Calculated properties

HgCdTe2 (space group P-4m2) by r2SCAN+rVV10 => magnetic moment per atom 0.00 μ_B/atom
PbMgF4 (space group Cmc2_1) by HSE06 => calculated E_gap 6.38 eV
GeS2 (space group I-42d), start: r²SCAN by G₀W₀@r2SCAN => minimum direct G0W0 band gap (r2SCAN starting point) 4.27 eV, ΔE_g (direct minus fundamental, G0W0 from r²SCAN) 0.04 eV
CuCrP2S6 (space group P21/c) by r2SCAN+rVV10 => B_0 38 GPa
Ta2WRu (space group Fm-3m) by r2SCAN => B_0 268 GPa
Zr5Co2 (space group C2/c) by revTPSS => formation energy from the elements -0.17 eV/atom
MgZrAl2 (space group P4/mmm) by r2SCAN => shear modulus 75 GPa, Young's modulus of elasticity 178 GPa
Al4GeC4 (space group P6_3mc) by HSE06 => calculated E_gap 1.62 eV
MgZnS2 (space group Pna2_1) by HSE06 => volume 21.4 Å^3/atom
CaSe2O5 (space group Pbca), (001) facet by r2SCAN => ionisation energy 6.63 eV
Ga8AsP7 (space group F-43m) by HSE06 => calculated E_gap 2.11 eV
Pd4AuB (space group C2/m), (110) facet by r2SCAN => surface energy per unit area 1.53 J/m²